When the reaction CoCl₃(g) → CoCl₂(g) + Cl(g) is calculated with ωB97M-V//ωB97X-D3(BJ) (remark: not checked against measurements), the bond dissociation energy at 0 K is 1.61 eV.
When the reaction CH₂Br₂(g) → CH₂Br(g) + Br(g) is calculated with r2SCAN-D4//ωB97X-D3(BJ) (remark: not checked against measurements), the bond dissociation energy at 0 K is 2.62 eV.
We ran B2GP-PLYP-D3(BJ)//ωB97X-D3(BJ) on the gas-phase dissociation MoOF → MoF + O (remark: not checked against measurements) and found that its bond dissociation energy at 0 K is 6.67 eV.
We ran PBE0-D3(BJ)//ωB97X-D3(BJ) on the gas-phase dissociation PH2(OtBu) → PH(OtBu) + H (remark: not checked against measurements) and found that its bond dissociation energy at 0 K is 3.09 eV.